In dangling bond (backed by two P and one O) with Si in place of the In near the interface of Al2O3 on In-terminated InP(001), 0.4 Å into the InP from interface 1, the upper cation-terminated (001) face of InP against Al2O3
functional: TASK
remark: one site in one model; the defect moves or rebonds away from this site; the same calculation in HSE06 missed its lab check
transition level above valence band of InP (+2/+1): 0.69 eV